First-principles data

amorphous indium-gallium oxide (3:1 In:Ga), In atom (bonded to 7 O; to 5 O without the defect; 3.86 Å from the defect) at interstitial H (charge -1; as H on metal; nearest metals In at 1.8 Å, In at 2.0 Å, Ga at 3.3 Å, Ga at 3.4 Å and Ga at 3.5 Å) by LAK on r2SCAN geometries (remark: such values missed their lab check, which had only other elements; a learned potential made the glass; usually not the lowest form at this charge; includes a lasting rearrangement of the glass) -> ¹¹⁵In quadrupolar coupling constant C_Q 272 MHz
non-crystalline In–Ga–Zn oxide with [In]:[Ga]:[Zn] = 2:1:3, In atom (bonded to 5 O at 2.13 to 2.18 Å), quenched, defect-free, sample ID 1 by HSE06 on r2SCAN geometries (remark: such values missed their lab check, which had only other elements; a learned potential made the glass) -> ¹¹⁵In quadrupolar coupling constant C_Q 183 MHz
non-crystalline In–Ga–Zn oxide with [In]:[Ga]:[Zn] = 10:1:1, In atom (bonded to 6 O; 3.52 Å from the defect) at an O vacancy (charge 0; the missing O was bonded to 3 In; nearest metals In at 1.9 Å, In at 2.0 Å, In at 2.3 Å, In at 3.5 Å and In at 3.8 Å) by HSE06 on r2SCAN geometries (remark: such values missed their lab check, which had only other elements; a learned potential made the glass; it may ionize in a larger cell) -> ¹¹⁵In quadrupolar coupling constant C_Q -68 MHz
non-crystalline In–Ga–Zn oxide with [In]:[Ga]:[Zn] = 4:1:1, In atom (bonded to 5 O; 3.85 Å from the defect) at interstitial H (charge -1; as H on metal; nearest metals In at 1.9 Å, In at 2.1 Å, In at 2.9 Å, In at 3.0 Å and Zn at 3.4 Å) by LAK on r2SCAN geometries (remark: such values missed their lab check, which had only other elements; a learned potential made the glass; usually not the lowest form at this charge) -> ¹¹⁵In quadrupolar coupling constant C_Q -138 MHz
non-crystalline In–Ga–Zn oxide with [In]:[Ga]:[Zn] = 3:1:2, In atom (neighbours O at 2.15, 2.16, 2.20, 2.26 and 2.27 Å; H at 1.78 Å; nearest metal Ga at 3.13 Å; 1.78 Å from the defect) at interstitial H (charge -1; as H on metal; nearest metals In at 1.8 Å, Zn at 1.8 Å, In at 2.8 Å, Zn at 2.8 Å and Zn at 3.0 Å) by LAK on r2SCAN geometries (remark: such values missed their lab check, which had only other elements; a learned potential made the glass; usually not the lowest form at this charge; includes a lasting rearrangement of the glass) -> ¹¹⁵In quadrupolar coupling constant C_Q -268 MHz, quadrupolar asymmetry parameter ηQ 0.46
non-crystalline In–Ga–Zn oxide with [In]:[Ga]:[Zn] = 5:1:3, In atom (bonded to 5 O at 2.12 to 2.19 Å), quenched, defect-free, sample ID 1 by r2SCAN with semicore states (remark: such values missed their lab check, which had only other elements; a learned potential made the glass) -> ¹¹⁵In quadrupolar coupling constant C_Q -208 MHz
reduced-density amorphous InGaZnO4 (ρ = 4.75 g cm⁻³), In atom (bonded to 5 O; to 6 O without the defect; 2.61 Å from the defect) at an O vacancy holding one H (charge -1; as H on metal; the missing O was bonded to 2 In, 1 Ga and 1 Zn; nearest metals Zn at 2.1 Å, Ga at 2.2 Å, In at 2.6 Å, Ga at 3.2 Å and In at 3.2 Å) by LAK on r2SCAN geometries (remark: such values missed their lab check, which had only other elements; a learned potential made the glass; it may ionize in a larger cell; metals trap two of the electrons, and in HSE06 such forms are almost never as stable as charge +1; includes a lasting rearrangement of the glass) -> ¹¹⁵In quadrupolar coupling constant C_Q -331 MHz
non-crystalline In–Ga–Zn oxide with [In]:[Ga]:[Zn] = 1:3:2, In atom (bonded to 5 O; 2.68 Å from the defect) at interstitial H (charge +1; as a hydroxyl; nearest metals Ga at 2.3 Å, Zn at 2.7 Å, In at 2.7 Å, Ga at 2.9 Å and In at 2.9 Å) by r2SCAN (remark: such values missed their lab check, which had only other elements; a learned potential made the glass) -> ¹¹⁵In quadrupolar coupling constant C_Q 296 MHz, quadrupolar asymmetry parameter ηQ 0.88
amorphous In-Ga-Zn oxide (In:Ga:Zn = 2:1:1), In atom (bonded to 6 O; 3.80 Å from the defect) at an O vacancy (charge +2; the missing O was bonded to 2 In and 1 Ga; nearest metals In at 2.2 Å, Ga at 2.9 Å, Zn at 3.2 Å, In at 3.4 Å and Ga at 3.8 Å) by HSE06 on r2SCAN geometries (remark: such values missed their lab check, which had only other elements; a learned potential made the glass; the sign means little, as η is near 1) -> ¹¹⁵In quadrupolar coupling constant C_Q 237 MHz
amorphous In-Ga-Zn oxide (In:Ga:Zn = 2:3:1), In atom (bonded to 6 O at 2.07 to 2.29 Å), defect-free, quenched sample 1 by r2SCAN with semicore states (remark: such values missed their lab check, which had only other elements; a learned potential made the glass) -> ¹¹⁵In quadrupolar coupling constant C_Q 115 MHz
non-crystalline In–Ga–Zn oxide with [In]:[Ga]:[Zn] = 1:1:2, In atom (bonded to 6 O at 2.12 to 2.27 Å), quenched, defect-free, sample ID 5 by HSE06 on r2SCAN geometries (remark: such values missed their lab check, which had only other elements; a learned potential made the glass; the sign means little, as η is near 1) -> ¹¹⁵In quadrupolar coupling constant C_Q -212 MHz
non-crystalline In–Ga–Zn oxide with [In]:[Ga]:[Zn] = 3:1:1, In atom (bonded to 6 O; 3.75 Å from the defect) at an O vacancy holding one H (charge -1; as H on metal; the missing O was bonded to 2 In and 2 Zn; nearest metals Zn at 2.0 Å, In at 2.3 Å, In at 2.4 Å, Ga at 2.5 Å and Zn at 2.6 Å) by LAK on r2SCAN geometries (remark: such values missed their lab check, which had only other elements; a learned potential made the glass; it may ionize in a larger cell; metals trap two of the electrons, and in HSE06 such forms are almost never as stable as charge +1) -> ¹¹⁵In quadrupolar coupling constant C_Q -189 MHz
amorphous indium-zinc oxide (1:1 In:Zn), In atom (bonded to 5 O and 1 H; to 6 O without the defect; 2.00 Å from the defect) at an O vacancy holding one H (charge -1; as H on metal; the missing O was bonded to 3 In and 1 Zn; nearest metals In at 1.7 Å, In at 2.3 Å, In at 2.5 Å, In at 2.5 Å and Zn at 3.5 Å) by HSE06 on r2SCAN geometries (remark: such values missed their lab check, which had only other elements; a learned potential made the glass; it may ionize in a larger cell; metals trap two of the electrons, and in HSE06 such forms are almost never as stable as charge +1) -> ¹¹⁵In quadrupolar coupling constant C_Q 130 MHz
non-crystalline In–Ga–Zn oxide with [In]:[Ga]:[Zn] = 2:2:1, In atom (bonded to 5 O at 2.03 to 2.26 Å), quenched, defect-free, sample ID 1 by LAK on r2SCAN geometries (remark: such values missed their lab check, which had only other elements; a learned potential made the glass) -> ¹¹⁵In quadrupolar coupling constant C_Q -163 MHz
non-crystalline In–Ga–Zn oxide with [In]:[Ga]:[Zn] = 4:2:3, In atom (bonded to 5 O at 2.10 to 2.16 Å), quenched, defect-free, sample ID 6 by r2SCAN (remark: such values missed their lab check, which had only other elements; a learned potential made the glass; the sign means little, as η is near 1) -> ¹¹⁵In quadrupolar coupling constant C_Q -115 MHz, quadrupolar asymmetry parameter ηQ 0.94
non-crystalline In–Ga–Zn oxide with [In]:[Ga]:[Zn] = 2:1:2, In atom (bonded to 5 O; 2.68 Å from the defect) at interstitial H (charge -1; as a hydroxyl; nearest metals Zn at 2.6 Å, In at 2.7 Å, In at 2.7 Å, In at 2.8 Å and Zn at 3.0 Å) by LAK on r2SCAN geometries (remark: such values missed their lab check, which had only other elements; a learned potential made the glass; metals trap two of the electrons, and in HSE06 such forms are almost never as stable as charge +1; includes a lasting rearrangement of the glass) -> ¹¹⁵In quadrupolar coupling constant C_Q -193 MHz
amorphous indium-gallium oxide (1:1 In:Ga), In atom (bonded to 5 O at 2.06 to 2.27 Å), quenched, defect-free, sample ID 4 by r2SCAN (remark: such values missed their lab check, which had only other elements; a learned potential made the glass; the sign means little, as η is near 1) -> ¹¹⁵In quadrupolar coupling constant C_Q 135 MHz, quadrupolar asymmetry parameter ηQ 0.95
amorphous form of In2O3, In atom (bonded to 5 O; to 6 O without the defect; 2.47 Å from the defect) at an O vacancy (charge +2; the missing O was bonded to 4 In; nearest metals In at 2.3 Å, In at 2.5 Å, In at 2.5 Å, In at 2.6 Å and In at 3.1 Å) by LAK on r2SCAN geometries (remark: such values missed their lab check, which had only other elements; a learned potential made the glass) -> ¹¹⁵In quadrupolar coupling constant C_Q 227 MHz
non-crystalline In–Ga–Zn oxide with [In]:[Ga]:[Zn] = 3:2:1, In atom (bonded to 5 O at 2.09 to 2.27 Å), quenched, defect-free, sample ID 1 by r2SCAN (remark: such values missed their lab check, which had only other elements; a learned potential made the glass) -> ¹¹⁵In quadrupolar coupling constant C_Q 268 MHz, quadrupolar asymmetry parameter ηQ 0.72
amorphous In-Zn oxide (In:Zn = 1:2), In atom (bonded to 5 O; 3.98 Å from the defect) at an O vacancy holding one H (charge +1; as H on metal; the missing O was bonded to 1 In and 3 Zn; nearest metals Zn at 1.6 Å, Zn at 2.3 Å, In at 2.3 Å, Zn at 2.9 Å and Zn at 3.6 Å) by LAK on r2SCAN geometries (remark: such values missed their lab check, which had only other elements; a learned potential made the glass; includes a lasting rearrangement of the glass) -> ¹¹⁵In quadrupolar coupling constant C_Q 200 MHz
non-crystalline In–Ga–Zn oxide with [In]:[Ga]:[Zn] = 1:1:4, In atom (bonded to 6 O; to 5 O without the defect; 1.85 Å from the defect) at an O vacancy (charge +2; the missing O was bonded to 2 In, 1 Ga and 1 Zn; nearest metals In at 1.9 Å, Zn at 2.0 Å, Ga at 2.4 Å, In at 2.6 Å and Zn at 3.2 Å) by HSE06 on r2SCAN geometries (remark: such values missed their lab check, which had only other elements; a learned potential made the glass) -> ¹¹⁵In quadrupolar coupling constant C_Q 222 MHz
non-crystalline In–Ga–Zn oxide with [In]:[Ga]:[Zn] = 5:1:6, In atom (bonded to 4 O at 2.04 to 2.12 Å), quenched, defect-free, sample ID 4 by HSE06 on r2SCAN geometries (remark: such values missed their lab check, which had only other elements; a learned potential made the glass; the sign means little, as η is near 1) -> ¹¹⁵In quadrupolar coupling constant C_Q -249 MHz